Relaxed structures from a DFT study of these cases:
- tris(acetylacetonato)ruthenium adsorbed on bare Pt(111)
- the reaction Ru(acac)3 → Ru(acac)2* + acac* (Ru(acac)3 = tris(acetylacetonato)ruthenium) on bare Pt(111)
- the reaction Ru(acac)3 → C15H20O6Ru* + H* (by C-H scission; Ru(acac)3 = tris(acetylacetonato)ruthenium) on bare Pt(111)

They can include metastable forms and reference structures, such as a clean host or a free molecule. Learned potentials proposed many of the starting structures, and made any amorphous part.

A slab (C15H21O6Pt100Ru), relaxed in r2SCAN+rVV10 with the first 50 atoms held:
143
Lattice="13.878 0 0 -6.939 12.0187 0 0 0 30" pbc="T T F"
Pt 0 1.602 6
Pt 2.776 1.602 6
Pt 5.551 1.602 6
Pt 8.327 1.602 6
Pt 11.102 1.602 6
Pt -1.388 4.006 6
Pt 1.388 4.006 6
Pt 4.163 4.006 6
Pt 6.939 4.006 6
Pt 9.715 4.006 6
Pt -2.776 6.41 6
Pt 0 6.41 6
Pt 2.776 6.41 6
Pt 5.551 6.41 6
Pt 8.327 6.41 6
Pt -4.163 8.814 6
Pt -1.388 8.814 6
Pt 1.388 8.814 6
Pt 4.163 8.814 6
Pt 6.939 8.814 6
Pt -5.551 11.217 6
Pt -2.776 11.217 6
Pt 0 11.217 6
Pt 2.776 11.217 6
Pt 5.551 11.217 6
Pt 1.388 0.801 8.266
Pt 4.163 0.801 8.266
Pt 6.939 0.801 8.266
Pt 9.715 0.801 8.266
Pt 12.49 0.801 8.266
Pt 0 3.205 8.266
Pt 2.776 3.205 8.266
Pt 5.551 3.205 8.266
Pt 8.327 3.205 8.266
Pt 11.102 3.205 8.266
Pt -1.388 5.609 8.266
Pt 1.388 5.609 8.266
Pt 4.163 5.609 8.266
Pt 6.939 5.609 8.266
Pt 9.715 5.609 8.266
Pt -2.776 8.012 8.266
Pt 0 8.012 8.266
Pt 2.776 8.012 8.266
Pt 5.551 8.012 8.266
Pt 8.327 8.012 8.266
Pt -4.163 10.416 8.266
Pt -1.388 10.416 8.266
Pt 1.388 10.416 8.266
Pt 4.163 10.416 8.266
Pt 6.939 10.416 8.266
Pt -0.009 0.019 10.485
Pt 11.087 0.025 10.541
Pt 1.397 2.385 10.504
Pt 4.166 2.401 10.514
Pt 6.934 2.39 10.502
Pt 9.72 2.413 10.51
Pt -0.006 4.785 10.535
Pt 2.786 4.805 10.496
Pt 5.55 4.811 10.498
Pt 8.329 4.796 10.499
Pt -1.383 7.211 10.487
Pt 1.408 7.201 10.479
Pt 4.172 7.248 10.537
Pt 6.935 7.215 10.496
Pt 9.714 7.199 10.49
Pt -2.764 9.634 10.539
Pt -0.003 9.605 10.52
Pt 2.801 9.628 10.532
Pt 5.538 9.637 10.531
Pt 8.319 9.622 10.477
Pt -1.408 12.014 10.545
Pt 1.403 12.007 10.525
Pt -1.386 2.441 10.563
Pt -2.753 4.82 10.575
Pt -4.14 12.01 10.55
Pt 0.088 6.4 12.724
Pt -4.228 8.816 12.712
Pt 1.408 8.804 12.742
Pt 0.017 1.624 12.81
Pt 2.785 1.614 12.809
Pt 5.566 1.606 12.807
Pt 8.327 1.63 12.79
Pt 11.116 1.654 12.81
Pt 1.44 3.985 12.768
Pt 4.194 3.987 12.803
Pt 6.941 4.001 12.794
Pt 9.694 4.033 12.787
Pt 2.818 6.378 12.786
Pt 5.562 6.377 12.776
Pt 8.297 6.403 12.775
Pt -2.793 6.474 12.805
Pt -1.347 8.766 12.802
Pt 6.929 8.822 12.765
Pt -5.579 11.241 12.758
Pt 0.009 11.219 12.757
Pt 5.578 11.27 12.782
Pt 4.178 8.801 12.918
Pt 2.804 11.25 12.864
Pt -1.388 4.072 13.005
Pt -2.778 11.2 12.974
C 4.175 9.049 15.011
O 2.617 10.849 15.016
Ru -2.15 7.695 15.104
H 4.998 9.774 15.105
C -2.885 10.964 15.141
C -1.407 4.426 15.163
H 6.639 7.936 15.307
O -0.468 6.627 15.441
O -3.839 8.775 15.441
H -3.13 11.989 15.417
H -1.165 3.411 15.479
H 1.19 3.856 15.538
C -0.329 5.368 15.457
C 2.945 9.729 15.469
C -3.963 10.032 15.453
C -2.748 4.818 15.581
C 4.505 7.72 15.617
C -1.547 10.585 15.56
H -5.457 11.575 15.567
H 6.007 0.619 15.666
H 10.421 2.791 15.65
H 1.786 5.532 15.746
O -3.146 6.014 15.672
O -1.148 9.389 15.666
H 7.804 9.908 15.726
H 0.403 11.461 15.701
O 3.652 6.871 15.823
H 9.164 4.041 15.861
C 0.973 4.84 15.961
C 5.939 7.499 16.027
C -5.254 10.581 15.97
C -0.618 11.66 16.029
C 10.194 3.765 16.084
H 6.139 6.434 16.134
H 1.443 8.399 16.115
C 2.098 9.158 16.558
H 6.097 7.993 16.993
H 1.479 9.94 16.989
H 0.891 4.732 17.05
H -5.176 10.657 17.061
H -0.632 11.663 17.126
H 10.307 3.704 17.173
H 2.693 8.652 17.317

A slab (C15H21O6Pt100Ru, net moment 2.7 μB), relaxed in r2SCAN+rVV10 with the first 50 atoms held:
143
Lattice="13.878 0 0 -6.939 12.0187 0 0 0 30" pbc="T T F"
Pt 0 1.602 6
Pt 2.776 1.602 6
Pt 5.551 1.602 6
Pt 8.327 1.602 6
Pt 11.102 1.602 6
Pt -1.388 4.006 6
Pt 1.388 4.006 6
Pt 4.163 4.006 6
Pt 6.939 4.006 6
Pt 9.715 4.006 6
Pt -2.776 6.41 6
Pt 0 6.41 6
Pt 2.776 6.41 6
Pt 5.551 6.41 6
Pt 8.327 6.41 6
Pt -4.163 8.814 6
Pt -1.388 8.814 6
Pt 1.388 8.814 6
Pt 4.163 8.814 6
Pt 6.939 8.814 6
Pt -5.551 11.217 6
Pt -2.776 11.217 6
Pt 0 11.217 6
Pt 2.776 11.217 6
Pt 5.551 11.217 6
Pt 1.388 0.801 8.266
Pt 4.163 0.801 8.266
Pt 6.939 0.801 8.266
Pt 9.715 0.801 8.266
Pt 12.49 0.801 8.266
Pt 0 3.205 8.266
Pt 2.776 3.205 8.266
Pt 5.551 3.205 8.266
Pt 8.327 3.205 8.266
Pt 11.102 3.205 8.266
Pt -1.388 5.609 8.266
Pt 1.388 5.609 8.266
Pt 4.163 5.609 8.266
Pt 6.939 5.609 8.266
Pt 9.715 5.609 8.266
Pt -2.776 8.012 8.266
Pt 0 8.012 8.266
Pt 2.776 8.012 8.266
Pt 5.551 8.012 8.266
Pt 8.327 8.012 8.266
Pt -4.163 10.416 8.266
Pt -1.388 10.416 8.266
Pt 1.388 10.416 8.266
Pt 4.163 10.416 8.266
Pt 6.939 10.416 8.266
Pt 0.005 0.004 10.527
Pt 2.78 0.014 10.526
Pt 5.551 0.013 10.499
Pt 8.326 0.005 10.499
Pt 11.096 0.006 10.493
Pt 6.932 2.41 10.491
Pt 9.723 2.42 10.493
Pt -2.763 4.817 10.513
Pt 0.009 4.803 10.517
Pt 5.539 4.793 10.518
Pt 8.337 4.829 10.49
Pt -4.15 7.234 10.508
Pt -1.382 7.208 10.514
Pt 1.398 7.185 10.542
Pt 4.145 7.192 10.531
Pt 6.954 7.229 10.482
Pt -2.765 9.623 10.5
Pt 0.006 9.607 10.501
Pt 2.769 9.606 10.505
Pt 5.548 9.604 10.488
Pt -5.541 9.665 10.546
Pt -1.359 2.401 10.55
Pt 1.378 2.382 10.575
Pt 4.116 2.416 10.623
Pt 2.791 4.795 10.58
Pt 7.011 4.029 12.744
Pt 5.611 6.466 12.736
Pt 5.5 11.181 12.732
Pt 5.637 1.584 12.801
Pt 8.344 1.599 12.781
Pt 11.045 1.602 12.778
Pt -1.426 3.982 12.829
Pt 1.357 3.967 12.767
Pt 9.709 4.016 12.787
Pt 0.009 6.446 12.817
Pt 8.347 6.447 12.789
Pt -2.819 6.455 12.831
Pt -4.151 8.848 12.793
Pt -1.38 8.84 12.79
Pt 1.384 8.826 12.792
Pt 4.167 8.817 12.78
Pt 6.958 8.843 12.784
Pt -2.721 11.209 12.774
Pt 0.028 11.215 12.791
Pt 2.761 11.206 12.788
Pt -0.106 1.582 12.937
Pt 2.886 1.604 12.905
Pt 2.763 6.424 12.916
Pt -5.534 11.271 12.908
Pt 4.274 4.028 12.976
H -1.387 5.621 13.69
C 1.367 0.057 14.844
H 13.105 0.023 14.906
C 0.043 0.763 14.88
O 2.452 0.951 14.911
C 2.745 6.194 14.984
C 4.54 4.459 15.099
H 5.185 5.338 15.081
C 3.129 4.797 15.212
H 7.168 4.098 15.29
H 1.743 6.399 15.355
H 3.486 6.905 15.351
O 2.204 3.95 15.473
H 11.501 1.556 15.579
H 7.693 10.152 15.57
H 7.103 2.371 15.73
H -1.788 3.21 15.739
C 5.194 3.324 15.731
H -4.439 10.456 15.699
C -5.428 10.905 15.796
C -0.254 1.76 15.911
C 6.677 3.355 15.925
C 12.206 2.19 16.118
O 4.593 2.341 16.223
Ru 2.608 2.241 16.434
O 0.595 2.236 16.697
H -5.557 11.252 16.826
H 6.868 3.606 16.975
H 11.987 2.202 17.187
O 3.02 0.683 17.612
O 2.835 3.48 17.994
H -2.125 11.013 18.566
C 3.631 0.746 18.729
C 3.429 3.192 19.087
H -3.698 10.75 19.298
C -2.853 11.439 19.26
C 3.867 1.918 19.455
H 4.11 5.168 19.49
C 3.613 4.353 20.018
H -2.405 11.522 20.247
H 2.633 4.724 20.326
H 4.37 1.82 20.407
H 4.187 4.083 20.901

A slab (C15H21O6Pt100Ru, net moment 1.5 μB), relaxed in r2SCAN+rVV10 with the first 50 atoms held:
143
Lattice="13.878 0 0 -6.939 12.0187 0 0 0 30" pbc="T T F"
Pt 0 1.602 6
Pt 2.776 1.602 6
Pt 5.551 1.602 6
Pt 8.327 1.602 6
Pt 11.102 1.602 6
Pt -1.388 4.006 6
Pt 1.388 4.006 6
Pt 4.163 4.006 6
Pt 6.939 4.006 6
Pt 9.715 4.006 6
Pt -2.776 6.41 6
Pt 0 6.41 6
Pt 2.776 6.41 6
Pt 5.551 6.41 6
Pt 8.327 6.41 6
Pt -4.163 8.814 6
Pt -1.388 8.814 6
Pt 1.388 8.814 6
Pt 4.163 8.814 6
Pt 6.939 8.814 6
Pt -5.551 11.217 6
Pt -2.776 11.217 6
Pt 0 11.217 6
Pt 2.776 11.217 6
Pt 5.551 11.217 6
Pt 1.388 0.801 8.266
Pt 4.163 0.801 8.266
Pt 6.939 0.801 8.266
Pt 9.715 0.801 8.266
Pt 12.49 0.801 8.266
Pt 0 3.205 8.266
Pt 2.776 3.205 8.266
Pt 5.551 3.205 8.266
Pt 8.327 3.205 8.266
Pt 11.102 3.205 8.266
Pt -1.388 5.609 8.266
Pt 1.388 5.609 8.266
Pt 4.163 5.609 8.266
Pt 6.939 5.609 8.266
Pt 9.715 5.609 8.266
Pt -2.776 8.012 8.266
Pt 0 8.012 8.266
Pt 2.776 8.012 8.266
Pt 5.551 8.012 8.266
Pt 8.327 8.012 8.266
Pt -4.163 10.416 8.266
Pt -1.388 10.416 8.266
Pt 1.388 10.416 8.266
Pt 4.163 10.416 8.266
Pt 6.939 10.416 8.266
Pt 0.011 -0.001 10.529
Pt 2.784 0.014 10.529
Pt 5.55 0.008 10.497
Pt 8.324 0.004 10.498
Pt 11.096 0 10.491
Pt -1.359 2.387 10.541
Pt 6.935 2.41 10.488
Pt 9.721 2.422 10.492
Pt -2.767 4.814 10.495
Pt 0.012 4.801 10.502
Pt 5.541 4.788 10.514
Pt 8.339 4.841 10.5
Pt -4.163 7.243 10.517
Pt -1.383 7.211 10.497
Pt 1.409 7.191 10.534
Pt 4.151 7.191 10.527
Pt 6.957 7.231 10.498
Pt -2.774 9.617 10.51
Pt 0.003 9.605 10.501
Pt 2.774 9.608 10.504
Pt 5.56 9.6 10.495
Pt 1.378 2.382 10.578
Pt 4.116 2.414 10.626
Pt 2.791 4.793 10.582
Pt -5.538 9.664 10.566
Pt 7.018 4.015 12.741
Pt 5.592 6.446 12.724
Pt 5.496 11.192 12.731
Pt 5.643 1.576 12.798
Pt 8.348 1.597 12.781
Pt 11.044 1.604 12.774
Pt -1.42 4.021 12.79
Pt 1.333 3.982 12.774
Pt 9.736 4.018 12.793
Pt -2.754 6.413 12.784
Pt -0.019 6.418 12.782
Pt 8.362 6.397 12.833
Pt -1.367 8.81 12.795
Pt 1.381 8.818 12.79
Pt 4.159 8.816 12.777
Pt -4.102 8.857 12.833
Pt 6.921 8.867 12.823
Pt -2.711 11.207 12.778
Pt 0.028 11.206 12.79
Pt 2.757 11.206 12.789
Pt -0.116 1.601 12.933
Pt 2.891 1.62 12.911
Pt 2.749 6.42 12.913
Pt -5.528 11.306 12.911
Pt 4.272 4.016 12.977
H 8.336 8.039 13.678
C 1.359 0.09 14.844
H 13.097 0.044 14.904
C 0.031 0.788 14.879
O 2.429 1.01 14.916
C 2.744 6.213 14.983
C 4.532 4.467 15.089
H 5.181 5.343 15.067
C 3.123 4.816 15.218
H 7.156 4.079 15.252
H 3.492 6.923 15.34
H 1.746 6.428 15.36
O 2.199 3.977 15.493
H 11.486 1.581 15.579
H 7.704 10.183 15.572
H -1.795 3.236 15.677
C 5.182 3.338 15.739
H -4.432 10.506 15.717
H 7.084 2.373 15.771
C -5.427 10.945 15.802
C -0.269 1.788 15.905
C 6.665 3.368 15.922
C 12.194 2.231 16.097
O 4.579 2.37 16.256
Ru 2.588 2.262 16.458
O 0.577 2.258 16.699
H -5.57 11.293 16.829
H 6.864 3.668 16.958
H 11.973 2.285 17.163
O 2.987 0.698 17.633
O 2.773 3.502 18.019
C 3.284 0.73 18.871
H -2.521 10.952 18.879
C 3.057 3.176 19.22
H -4.189 10.753 19.384
C -3.322 11.411 19.461
C 3.312 1.88 19.668
H 3.903 5.023 19.854
H 2.178 4.881 20.138
C 3.12 4.332 20.174
H -3.02 11.484 20.503
H 3.567 1.754 20.711
H 3.318 4.012 21.194

A slab (C15H21O6Pt100Ru, net moment 2 μB), relaxed in r2SCAN+rVV10 with the first 50 atoms held:
143
Lattice="13.878 0 0 -6.939 12.0187 0 0 0 30" pbc="T T F"
Pt 0 1.602 6
Pt 2.776 1.602 6
Pt 5.551 1.602 6
Pt 8.327 1.602 6
Pt 11.102 1.602 6
Pt -1.388 4.006 6
Pt 1.388 4.006 6
Pt 4.163 4.006 6
Pt 6.939 4.006 6
Pt 9.715 4.006 6
Pt -2.776 6.41 6
Pt 0 6.41 6
Pt 2.776 6.41 6
Pt 5.551 6.41 6
Pt 8.327 6.41 6
Pt -4.163 8.814 6
Pt -1.388 8.814 6
Pt 1.388 8.814 6
Pt 4.163 8.814 6
Pt 6.939 8.814 6
Pt -5.551 11.217 6
Pt -2.776 11.217 6
Pt 0 11.217 6
Pt 2.776 11.217 6
Pt 5.551 11.217 6
Pt 1.388 0.801 8.266
Pt 4.163 0.801 8.266
Pt 6.939 0.801 8.266
Pt 9.715 0.801 8.266
Pt 12.49 0.801 8.266
Pt 0 3.205 8.266
Pt 2.776 3.205 8.266
Pt 5.551 3.205 8.266
Pt 8.327 3.205 8.266
Pt 11.102 3.205 8.266
Pt -1.388 5.609 8.266
Pt 1.388 5.609 8.266
Pt 4.163 5.609 8.266
Pt 6.939 5.609 8.266
Pt 9.715 5.609 8.266
Pt -2.776 8.012 8.266
Pt 0 8.012 8.266
Pt 2.776 8.012 8.266
Pt 5.551 8.012 8.266
Pt 8.327 8.012 8.266
Pt -4.163 10.416 8.266
Pt -1.388 10.416 8.266
Pt 1.388 10.416 8.266
Pt 4.163 10.416 8.266
Pt 6.939 10.416 8.266
Pt 5.546 0.01 10.506
Pt 8.332 0.005 10.498
Pt 11.109 0.01 10.501
Pt 13.863 0.005 10.503
Pt -1.386 2.431 10.546
Pt 1.382 2.396 10.498
Pt 4.155 2.399 10.508
Pt 6.93 2.406 10.507
Pt 9.715 2.4 10.501
Pt -2.763 4.806 10.543
Pt 2.779 4.808 10.485
Pt 5.549 4.817 10.496
Pt 8.323 4.809 10.503
Pt -4.155 7.206 10.52
Pt 1.382 7.22 10.499
Pt 4.166 7.244 10.535
Pt 6.939 7.232 10.495
Pt -2.76 9.619 10.526
Pt 0.008 9.626 10.515
Pt 2.788 9.61 10.549
Pt 8.311 9.624 10.494
Pt -4.178 12.013 10.505
Pt -0.018 4.818 10.555
Pt -1.402 7.219 10.558
Pt 5.523 9.618 10.559
Pt 2.805 6.373 12.74
Pt 0.002 1.6 12.799
Pt 2.769 1.611 12.801
Pt 5.542 1.621 12.807
Pt 8.311 1.622 12.8
Pt 11.084 1.593 12.794
Pt 1.42 3.987 12.751
Pt 4.18 3.993 12.792
Pt 6.928 4 12.799
Pt 9.672 3.995 12.763
Pt -2.809 6.445 12.831
Pt 5.567 6.393 12.761
Pt 8.287 6.417 12.777
Pt 0.073 6.477 12.784
Pt 6.939 8.83 12.798
Pt -4.208 8.852 12.767
Pt -1.428 8.898 12.835
Pt 1.364 8.86 12.811
Pt -5.568 11.237 12.8
Pt 5.555 11.248 12.801
Pt -2.804 11.277 12.793
Pt -0.012 11.278 12.787
Pt 2.752 11.253 12.767
Pt -1.394 3.999 12.93
Pt 4.155 8.832 12.979
O -3.06 6.064 14.995
C -1.586 4.165 15.065
O -0.897 8.713 15.125
C 4.079 8.798 15.146
Ru 0.917 7.78 15.226
H -3.582 8.837 15.232
C 11.018 4.873 15.318
O -0.344 6.135 15.255
H -2.863 10.438 15.298
H -1.588 3.146 15.449
C -0.357 4.891 15.402
H 5.087 9.123 15.4
O 2.719 6.849 15.517
H 5.945 6.913 15.513
C 3.847 7.399 15.5
H 4.453 11.428 15.513
O 1.847 9.545 15.634
C 3.074 9.781 15.553
H 0.815 3.109 15.661
H 1.744 4.643 15.687
H 4.842 5.525 15.744
H 9.935 3.1 15.865
C -2.991 9.511 15.871
H 2.759 11.865 15.878
C 0.811 4.155 15.97
H 9.004 4.62 15.986
C 5.009 6.579 15.965
C 3.54 11.121 16.028
C 9.978 4.158 16.131
C -1.666 8.893 16.138
H -3.542 9.713 16.787
H 0.73 4.199 17.064
H 5.088 6.7 17.052
H 3.753 11.042 17.101
H 10.258 4.227 17.19
O 0.867 7.635 17.233
C -1.324 8.565 17.458
C -0.14 8.003 17.93
H -2.067 8.805 18.204
C 0.039 7.789 19.407
H 0.272 6.74 19.597
H 0.893 8.374 19.752
H -0.844 8.076 19.973
